antipolar o-HfO2 (Pbca) with 6.25% Al cation substitution compensated by 1.56% vacancies on the O sublattice, fully relaxed Hf30Al2O63 supercell, one special quasi-random structure | r2SCAN+rVV10 | average effective coordination number of Al: 5.7 | average bond distance of Al to its bonded neighbors: 1.966 angstrom | average effective coordination number of Hf: 6.7 | average bond distance of Hf to its bonded neighbors: 2.126 angstrom | average effective coordination number of O: 3.4 | average bond distance of O to its bonded neighbors: 2.113 angstrom
Be-substituted ZnO in the layered hexagonal phase, kept flat, with Be at 25% cation-site occupancy, fully relaxed Zn36Be12O48 supercell, one special quasi-random structure | PBEsol (remark: not checked against measurements) | energy difference from the wurtzite phase, E − E_wurtzite: 183.9 meV per formula unit
Si2Cl6 bound to hydroxylated bixbyite-phase Y2O3(111), areal density of bridging OH 3.1/nm², coverage 0.52 per nm², reacted: split into Si2Cl5 (on O and Y) and Cl (on Y), 1 Si-Cl bond opened | r2SCAN+rVV10 (remark: not checked against measurements; other products may be lower) | ΔE_ads, reactive, from the gas phase (exothermic < 0): -5.23 eV
amorphous In-Ga-Zn oxide (In:Ga:Zn = 4:1:1), Ga atom (bonded to 5 O; 3.16 Å from the defect) at an O vacancy holding one H (charge +1; as H on metal; the missing O was bonded to 3 In and 1 Ga; nearest metals In at 2.2 Å, In at 2.3 Å, Zn at 2.8 Å, In at 2.8 Å and Ga at 3.3 Å) | LAK on r2SCAN geometries (remark: such values missed their lab check; a learned potential made the glass; the sign means little, as η is near 1) | ⁷¹Ga quadrupole coupling C_Q (eQV_zz/h): 6.3 MHz
the reaction CH3N* → CH2N* + H* on Si-terminated Mo5Si3(110) | harmonic transition-state theory on RPBE//rev-vdW-DF2 | log10 of the forward rate coefficient in s⁻¹ at 200 °C: 1.5 | log10 of the forward rate coefficient in s⁻¹ at 300 °C: 3.4 | log10 of the forward rate coefficient in s⁻¹ at 400 °C: 4.8 | log10(k_rev/s⁻¹) at 300 °C, per site at unit coverages: 6.3
free-standing (100) slab of tetragonal (P42/nmc) HfO2 with 5 cation layers, indexed with a = 3.6 Å, b = 3.6 Å, c = 5.2 Å, no adsorbates | r2SCAN+rVV10 (remark: not checked against measurements) | surface energy per unit area (mean of both faces): 1.98 J/m² | E_rel (reference: bulk monoclinic P21/c): 1036.9 meV per cation | relative energy of the parent bulk polymorph, referenced to bulk monoclinic P21/c: 127.8 meV per cation | abs. face-to-face vacuum-level offset: 0.00 eV
gaseous InMe2(dmp)⁺, doublet, cation of: (3-dimethylaminopropyl)dimethylindium (DADI) | ωB97X-D3(BJ) | E_ZPE: 6.533 eV
c-boron nitride, Sb_B, defect charge +1, spin moment 1 μB, phonon-electron scattering not included | r2SCAN + T-matrix and Boltzmann transport (remark: this method missed its lab check on dopants that give free carriers; the defect's scattering is probably a little low; leaves out scattering by the defect's spin or reorientation) | 300 K lattice thermal conductivity at a defect density of 1E17 cm-3: 808 W/m·K | lattice thermal conductivity at room temperature for a defect concentration of 1 × 10¹⁸ cm⁻³: 769 W/m·K | κ_lat(300 K) at a defect concentration of 1×10¹⁹ cm⁻³: 607 W/m·K | κ_latt(300 K) at a defect concentration of 1×10²⁰ cm⁻³: 260 W/m·K | lattice thermal conductivity at room temperature for a defect concentration of 1 × 10²¹ cm⁻³: 65.3 W/m·K
initially bare MgO(100) surface at HF coverage of 2.8 nm⁻², reaction HF(g) → HF(surface, split or whole), surface unit cell of 1.41 nm² | RPBE//r2SCAN+rVV10 (remark: not checked against measurements; a rebuilt layer, which a real surface needn't reach) | mean ΔE_rxn from zero up to this coverage: -1.08 eV | incremental reaction energy, averaged from 0.7 per nm² up to this coverage: -1.22 eV
gas-phase reaction FeCpEt(CO)2 → FeEt(CO)2 + Cp | r2SCAN-D4//PBE0-D3(BJ) (remark: not checked against measurements) | bond strength as the dissociation enthalpy at T = 298 K: 314.3 kJ/mol
cubic Sc2O3 (space group Ia-3), interstitial Si | r2SCAN | Q_Bader(Si), q = +4: 3.30 e | Q_Bader(Si), q = +2: 1.91 e | Q_Bader(Si), q = 0: 0.75 e | Q_Bader(Si), q = -1: 0.37 e | Q_Bader(Si), q = -2: -0.16 e
gaseous Rh(CO)3(NO)⁻, doublet, anion of: tricarbonyl(nitrosyl)rhodium | ωB97X-D3(BJ) | length of the shortest bond between central Rh and ligand C: 1.905 angstrom | longest Rh(center)–C(ligand) distance: 1.922 angstrom | Rh–N distance: 2.008 angstrom | smallest carbon–rhodium–carbon angle: 103 ° | widest C–Rh–C angle: 118 ° | smallest ∠(C–Rh–N): 103 °
diamond cubic silicon, (C_Si + Co_i) complex, charge state 0, C_2v symmetry | RPBE at r2SCAN's lattice (remark: further local modes may be missing) | ⟨d(C–Si)⟩ (defect C, 4 neighbors, 64-site cell, 1 k-point): 1.996 angstrom
α-cristobalite SiO2(101) surface with 4.9 single silanol groups per nm², band of the C-H stretch of CH2 bonded to C and N (the higher in wavenumber of 2 such; one mode per cell) at the reacting site after the step O-H* + Hf(NEtMe)4 → O-Hf(NEtMe)3* + HNEtMe, 1.6 nm² supercell | r2SCAN+rVV10 (remark: the product may have lower forms) | average interatomic distance in the bonds that stretch: 1.097 angstrom | Cartesian IFC between the bonded atoms in the bond direction: 28.5 eV/Å²
splitting of the Si–N linkage of Si(NHSiH3)(OSiH3)(OH)-NHSiH3 (a molecular model of silicon oxynitride) by HF acting with the H3O⁺ cation in aqueous media, associative reaction path, 1 M etchant as a preformed complex, 3 added explicit waters | LC-ωPBE-D3(BJ)/SMD//B3LYP-D4 (remark: this method missed its lab check) | free energy of the pre-reaction complex with respect to the isolated reactants at 25 °C: 15.4 kJ/mol | ΔG‡(TS1) vs. separated reactants (Si–F formation + H transfer, 25 °C): 32.6 kJ/mol | free-energy difference at 25 °C (first intermediate, an adduct, minus separated reactants): -6.2 kJ/mol | Gibbs free energy of the second intermediate (adduct) relative to the separated reactants at 25 °C: -6.9 kJ/mol | relative Gibbs energy of TS2 (hydrogen transfer, 25 °C, separated reactants as zero): -7.6 kJ/mol | free energy of adduct intermediate IM3 with respect to the isolated reactants at 25 °C: -29.6 kJ/mol
gaseous SiF2(NCO)⁺, singlet, cation of: difluoro(isocyanato)silicon | ωB97X-D3(BJ) | distance between the central Si atom and a coordinating F atom: 1.533 angstrom | Si–N distance: 1.583 angstrom | F–Si–F angle: 115 ° | ∠F–Si–N: 123 °
Cu solute at a symmetric Σ11 (332)/[1-10] tilt boundary in BCC Mo, GB solute coverage = 1.07 atoms nm⁻² | PBEsol (remark: the same calculation in r2SCAN missed its lab check) | segregation energy at the most stable site, relative to the most stable site in bulk Mo (negative = bound): -0.96 eV
low-density amorphous structure of InGaZnO4 at 5.24 grams per cubic centimetre, O atom (bonded to 2 In and 1 Zn; 3.38 Å from the defect) at an O vacancy holding one H (charge +1; as H on metal; the missing O was bonded to 2 Ga and 1 Zn; nearest metals Ga at 1.8 Å, Ga at 1.9 Å, Zn at 2.6 Å, Zn at 3.0 Å and Zn at 3.2 Å) | LAK on r2SCAN geometries (remark: such values missed their lab check; a learned potential made the glass) | C_Q(¹⁷O): -3.11 MHz
gaseous SiMeCl, name: chloro(methyl)silicon | ωB97M-V//ωB97X-D3(BJ) | energy of the optimised cation relative to the vertically ionised molecule: -0.40 eV | change in anion energy upon geometry optimization from the neutral structure: -0.18 eV
gaseous SF2Cl⁻, singlet, anion of: chlorodifluorosulfur | ωB97X-D3(BJ) | length of the shortest bond between central S and ligand F: 1.624 angstrom | longest S(center)–F(ligand) distance: 1.735 angstrom | S–Cl distance: 2.435 angstrom | smallest ∠(Cl–S–F): 88 ° | max. bond angle Cl-S-F: 177 ° | F–S–F angle: 89 °
gaseous WMe4, name: tetramethyltungsten | CCSD(T)//ωB97X-D3(BJ) (remark: not checked against measurements) | vertical ionisation energy (VIE): 6.91 eV | first adiabatic ionization energy: 6.68 eV | AEA: 0.31 eV | VDE (anion): 0.86 eV
bare Ru(0001), ordered monolayer of the phosphonic acid C12H11O3P (R-PO(OH)2 → RPO3H* + ½ H2, R = biphenyl-4-yl), 3.97 molecules per nm², 2 per cell | optB88-vdW on rev-vdW-DF2 geometries (remark: this kind of calculation missed its lab check; such changes were mostly too negative; noisy by about 0.05 eV) | work function difference (coated minus uncoated): -2.64 eV
polar Pca2₁ phase of ZrO2 with 3.12 cat.% Mg and compensating vacancies on 1.56% of O sites, one Zr31MgO63 quasi-random supercell as a single-domain (001) film, equibiaxial strain of 0%, Voigt axes set with 1 on the long axis and 3 on the polarization vector counted from the fluorite structure | PBEsol (remark: not checked against measurements) | C11: 347 GPa | C22: 363 GPa | C33: 362 GPa | C23: 123 GPa | C13: 109 GPa | C12: 138 GPa
gas-phase DEA reaction AlF(OH)2 + e⁻ → Al(OH)2 + F⁻ | PBE0-D3(BJ)//ωB97X-D3(BJ) (remark: not checked against measurements) | thermochemical threshold at 0 K: 3.25 eV
zinc blende AlN, stress-free | r2SCAN+rVV10 | V per cation: 20.80 Å³
cleavage of free Rh(SiH3)(CO)3⁺ into Rh(SiH3)(CO)2 and CO with the charge remaining on Rh(SiH3)(CO)2 | ωB97M-V//ωB97X-D3(BJ) (remark: not checked against measurements; far from the other functionals) | dissociation energy at 0 K: 0.91 eV
dipolar dissociation (DD) channel e⁻ + YF2 → F⁻ + [YF]⁺ + e⁻ (gas phase) | CCSD(T)//ωB97X-D3(BJ) (remark: not checked against measurements) | thermochemical threshold at 0 K: 9.53 eV
Ir(111), with a quarter layer of O in fcc hollows (2×2), Ta atom (in Cl4Ta; bonded to 4 Cl, and to O and 2 Ir of the surface) of reacted TaCl5 (split into Cl4Ta (on Ir and O) and Cl (on Ir)), coverage 0.98 per nm² | r2SCAN+rVV10 (remark: other products may be lower) | d_min(Ta–Cl): 2.30 angstrom | largest bond length d(Ta–Cl): 2.79 angstrom | adsorbate–surface Ta–O bond length: 1.80 angstrom | minimum Ta–Ir bond distance to the substrate: 2.61 angstrom | d_max(Ta–Ir_surf): 3.06 angstrom | z − z(top heavy atom of the adsorbate-free surface): 1.1 angstrom
antipolar orthorhombic (Pbca) Hf0.5Zr0.5O2 with Y on 6.25% of the cation sites and compensating vacancies on 1.56% of the O sites, clamped to the polar phase's (001) plane at -1% biaxial strain, in its own lowest orientation, one quasi-random Hf15Zr15Y2O63 cell | r2SCAN+rVV10 (remark: not checked against measurements) | relative energy with respect to the ferroelectric Pca2_1 film: -17.6 meV per formula unit
α-Al2O3 (space group R-3c), Si on Al's site next to a vacancy of O, charge -2, spin 1/2, about C1 symmetry, nucleus: O with 3 Al at 1.78 to 1.85 Å, 2.37 Å from the atom with the most spin | DD-PBE0 on HSE06 geometries (remark: the sign means little, as η is near 1) | ¹⁷O NQCC: -2.30 MHz
clean RuAl(110), surface Ru atom (bonded to 6 Al and 4 Ru, and to I of the adsorbate; level with the adsorbate-free surface's top heavy atom; one of 4 alike) beside intact adsorbed TiI4, coverage = 1.00/nm2 | r2SCAN+rVV10 (remark: partly dissociated, with a bond stretched by over 18%; at best metastable, as a reacted form is lower) | d_min(Ru–Al): 2.52 angstrom | largest bond length d(Ru–Al): 2.62 angstrom | minimum Ru–Ru bond length: 2.94 angstrom | length of the longest ruthenium–ruthenium bond: 3.03 angstrom | surface–adsorbate Ru–I bond length: 2.66 angstrom
dissociation of adsorbed CH2CHCHC into adsorbed CHCHCHC and H on the N/Ti-terminated TiN(100) surface | optB88-vdW//rev-vdW-DF2 (remark: the same calculation in rev-vdW-DF2 missed its lab check) | activation barrier relative to the adsorbed reactant: 1.32 eV